Calculated properties

r²SCAN on HSE06 geometries gives interstitial W in zinc-blende GaAs [F-43m] (charge +3, spin 3/2, about Td symmetry, nucleus: Ga with 4 As at 2.44 to 2.47 Å, 6.23 Å from the atom with the most spin, mean of 12 alike) a spin density integrated over the atom's Voronoi cell of 0.002 electrons.